Calculated properties

r²SCAN+U run on BMn3O5 (#55), (201) surface finished: CO adsorption energy (ΔE_ads) at a cationic metal or metalloid center = -0.68 eV
r²SCAN+U with 6 eV on Ni run on Bi2NiO6 (#136), (110) surface, on: cation, u: Ni 6 finished: CO adsorption energy (ΔE_ads) at a cationic metal or metalloid center = -0.40 eV
DFT-r2SCAN run on O6Sr3Tl2 (#55), (010) surface finished: CO adsorption energy (ΔE_ads) at a cationic metal or metalloid center = -0.34 eV
DFT-r2SCAN run on tetragonal strontium stannate, (001) surface finished: CO adsorption energy (ΔE_ads) at a cationic metal or metalloid center = -0.31 eV
r²SCAN+U run on Mo2O3 (molybdenum(III) oxide) (#167), (11-20) surface, on: cation finished: CO adsorption energy (ΔE_ads) at a cationic metal or metalloid center = -1.31 eV
r²SCAN+U run on O5Ti2V (#9), (010) surface, on: cation finished: CO adsorption energy (ΔE_ads) at a cationic metal or metalloid center = -1.14 eV
r²SCAN+U run on RbVO3 (Pbcm), (010) surface, on: cation finished: CO adsorption energy (ΔE_ads) at a cationic metal or metalloid center = -0.22 eV, H2O adsorption energy (ΔE_ads) at a cationic metal or metalloid center = -0.66 eV, CO adsorption energy minus H2O adsorption energy on a metal/metalloid cation = 0.44 eV
DFT-r2SCAN run on Mg2MnWO6 (R3), (11-20) surface finished: CO adsorption energy (ΔE_ads) at a cationic metal or metalloid center = -0.46 eV
DFT-r2SCAN run on BaMnO6Te (#149), (11-22) surface, on: cation finished: CO adsorption energy (ΔE_ads) at a cationic metal or metalloid center = -0.48 eV
DFT-r2SCAN run on monoclinic MoO6Y2, (42-1) surface finished: CO adsorption energy (ΔE_ads) at a cationic metal or metalloid center = -0.50 eV
r²SCAN+U with 2.5 eV on V run on O4TiV2 (#2), (11-2) surface, on: cation, u: V 2.5 finished: CO adsorption energy (ΔE_ads) at a cationic metal or metalloid center = -0.90 eV, H2O adsorption energy (ΔE_ads) at a cationic metal or metalloid center = -0.78 eV, CO adsorption energy minus H2O adsorption energy on a metal/metalloid cation = -0.12 eV
r²SCAN+U run on Ba2NiWO6 (Fm-3m), (111) surface finished: CO adsorption energy (ΔE_ads) at a cationic metal or metalloid center = -0.57 eV
r²SCAN+U run on MgMo2O4 (Fd-3m), (110) surface, on: cation finished: CO adsorption energy (ΔE_ads) at a cationic metal or metalloid center = -1.58 eV
r²SCAN+U run on Magnéli phase trivanadium pentoxide (#13), (001) surface finished: CO adsorption energy (ΔE_ads) at a cationic metal or metalloid center = -0.75 eV
r²SCAN+U run on Ti4VO8 (P1), (10-1) surface finished: CO adsorption energy (ΔE_ads) at a cationic metal or metalloid center = -1.29 eV
r²SCAN+U with 6 eV on W run on Ba2CrWO6 (I4/mmm), (100) surface, on: cation, u: W 6 finished: CO adsorption energy (ΔE_ads) at a cationic metal or metalloid center = -1.24 eV
DFT-r2SCAN run on SrNi4O8 (R-3m), (0001) surface, on: cation finished: CO adsorption energy (ΔE_ads) at a cationic metal or metalloid center = -0.40 eV
r²SCAN+U run on Fe7Ti3O15 (P-1), (11-6) surface, on: cation finished: CO adsorption energy (ΔE_ads) at a cationic metal or metalloid center = -0.42 eV
r²SCAN+U run on As2MnO6 (#162), (0001) surface, on: cation finished: CO adsorption energy (ΔE_ads) at a cationic metal or metalloid center = -0.67 eV, H2O adsorption energy (ΔE_ads) at a cationic metal or metalloid center = -1.24 eV, CO adsorption energy minus H2O adsorption energy on a metal/metalloid cation = 0.57 eV
DFT-r2SCAN run on orthorhombic zinc tantalate, (131) surface finished: CO adsorption energy (ΔE_ads) at a cationic metal or metalloid center = -0.70 eV
r²SCAN+U run on GeO4V (#109), (100) surface finished: CO adsorption energy (ΔE_ads) at a cationic metal or metalloid center = -0.57 eV